Simulation summary

When AlH3 on the (101) face of Al/Cu-terminated θ-CuAl2 is calculated with detailed balance with unit sticking on rev-vdW-DF2 (remark: this method missed its lab check on binding energies), the log10 of the desorption rate constant in s⁻¹ (200 °C) is 0.2, the log10 of the desorption rate constant in s⁻¹ (300 °C) is 3.0 and the log10 of the desorption rate constant in s⁻¹ (400 °C) is 4.9.
We ran detailed balance with unit sticking on RPBE//rev-vdW-DF2 on CH2C(OH)CHCO adsorbed on Rh(100) (remark: the same calculation in rev-vdW-DF2 missed its lab check on binding energies) and found that its log10 of the desorption rate constant in s⁻¹ (200 °C) is 2.3, its log10 of the desorption rate constant in s⁻¹ (300 °C) is 5.4 and its log10 of the desorption rate constant in s⁻¹ (400 °C) is 7.5.
We ran detailed balance with unit sticking on r2SCAN+rVV10//rev-vdW-DF2 on AlH2(iPr-amd) adsorbed on Al-terminated NiAl(100) (iPr-amd: N,N'-diisopropylacetamidinate) (remark: the same calculation in rev-vdW-DF2 missed its lab check on binding energies; some starts fell apart, so it may be short-lived) and found that its log10 of the desorption rate constant in s⁻¹ (200 °C) is -14.7, its log10 of the desorption rate constant in s⁻¹ (300 °C) is -8.5 and its log10 of the desorption rate constant in s⁻¹ (400 °C) is -4.2.
When AlF on the Al-terminated (10-11) surface of Ni2Al3 is calculated with detailed balance with unit sticking on r2SCAN+rVV10//rev-vdW-DF2 (remark: the same calculation in rev-vdW-DF2 missed its lab check on binding energies), the log10 of the desorption rate constant in s⁻¹ (200 °C) is -9.3, the log10 of the desorption rate constant in s⁻¹ (300 °C) is -4.9 and the log10 of the desorption rate constant in s⁻¹ (400 °C) is -1.9.
When Al(N(CH3)2)Br2(ads) on Al-terminated ZrAl3(110) in the D0₂₃ structure is calculated with detailed balance with unit sticking on RPBE//rev-vdW-DF2 (remark: the same calculation in rev-vdW-DF2 missed its lab check on binding energies), the log10 of the desorption rate constant in s⁻¹ (200 °C) is 3.0, the log10 of the desorption rate constant in s⁻¹ (300 °C) is 5.7 and the log10 of the desorption rate constant in s⁻¹ (400 °C) is 7.5.
We ran detailed balance with unit sticking on r2SCAN+rVV10//rev-vdW-DF2 on adsorbed CH3Cl on Al/Ru-terminated RuAl(110) (remark: the same calculation in rev-vdW-DF2 missed its lab check on binding energies; the slab's lower magnetic state isn't used) and found that its log10 of the desorption rate constant in s⁻¹ (200 °C) is 7.3, its log10 of the desorption rate constant in s⁻¹ (300 °C) is 8.6 and its log10 of the desorption rate constant in s⁻¹ (400 °C) is 9.4.